Computed values

Compound  Space group  System  Functional  Remark  Result  experimental value
In₄SbAs₃  P-43m  -  PBEsol  -  cell length a 6.184 Å  -
GaAlN2  Cm  (010) surface, 4.7 Å film  PBEsol  -  ⟨d_NN⟩ 1.842 Å; film thickness measured between the outermost atomic centers 3.231 Å; smallest interatomic separation 1.792 Å  -
AuSb₂  Pa-3  phosphorus substitutional on antimony (P_Sb), sublattice concentration 1/16  PET-OMAD-S (machine-learned potential)  -  substitution energy 0.40 eV  -
RuRh  R-3m  (11-20) surface, 8.0 Å slab  PET-OMAD-S (machine-learned potential)  -  surface formation energy 2.87 J m-2  -
La₂YS₃  Immm  -  PBE  -  density ρ 5.350 g cm⁻³; ⟨d_NN⟩ 2.840 Å; cell length a 4.053 Å; b lattice parameter 5.779 Å; c 12.27 Å; average nearest-neighbor distance around La (CN = 6) 2.915 Å  -
KTlI₂  P4/mmm  -  PBE  -  cell volume per atom 40.1 Å³/atom  -
ScNbO₄  I4₁/a  (001) surface, 8.0 Å slab  MACE-MPA-0 (machine-learned potential)  -  surface formation energy 0.51 J m-2  -
CoRu  R-3m  -  r2SCAN  -  magnetic moment per atom 1.15 μB/atom  -
β-CaSiO₃  P-1  -  r2SCAN  -  cell length a 7.090 Å; b lattice parameter 7.329 Å; c 7.939 Å  -
InGaAlN3  P3m1  (11-20) surface, 4.9 Å film  PBEsol  -  electron affinity χ 4.38 eV  -
Ga2AlAs2P  I-4m2  neutral As-on-Al antisite, 30-atom cell, from the pure elements  SCAN  doubtful: it includes the strain energy of another functional's geometry  formation enthalpy 2.68 eV  -
hexagonal TaSi₂  -  (0001) surface, 8.7 Å slab  PBEsol  -  surface formation energy 2.60 J m-2  -
Ti₂Ga  P6₃/mmc  (10-10) surface, 3.9 Å slab  PBEsol  -  surface formation energy 2.32 J m-2  -
AlGaSbAs  Pmm2  -  PBEsol+D3(BJ)  -  maximum phonon frequency at Γ (simulation cell) 354.8 1/cm  -
BiSb₃Se₂Te₄  Cm  -  PET-OMAD-S+D3(BJ) (machine-learned potential)  -  cell volume per atom 28.5 Å³/atom  -
Hf  P6/mmm  (0001) surface, 16.2 Å slab  revPBE  -  calculated band gap E_g 0.00 eV  bulk Hf (hcp, P63/mmc): band gap = 0 eV (a metal, no gap)
Pt2Bi3Sb  R-3  Al substituting for Sb, 1 in 4  MACE-MPA-0 (machine-learned potential)  -  substitution energy 0.39 eV  -
AlSb  -  (110) film, about 8 Å thick, with As for the outermost Sb  revPBE  -  workfunction 4.72 eV  -
W₂Mo₂SeTe₇  Pm  -  LDA  doubtful  hole conductivity effective mass (directional harmonic mean) 1.792 m_0  -
Mo₄S₃Te₅  -  sheet  PBE  doubtful  workfunction 4.98 eV  -
ZrSnS4  C2/m  sheet, 2 layers  LDA  -  N(E) within ~0.2 eV of E_F 0.129 states/eV per atom  -
TiAl₃  C2/m  neutral titanium-on-aluminum antisite defect (Ti_Al) (next to 7 Al and 5 Ti), supercell size: 24 atoms  PBE  -  N(E) within ~0.4 eV of E_F 0.680 states/eV per atom  -
ZnO  P42/mnm  (100) surface, 11.0 Å film  MS2  -  calculated smallest direct gap 0.987 eV  bulk ZnO (wurtzite, P63mc): band gap = 3.2 eV
Ag₃Cu₃Sn₂  Pmm2  biaxially strained by -0.75% in the ordered crystal's own (100) plane  PBE  -  N(E) within ~0.4 eV of E_F 0.249 states/eV per atom  -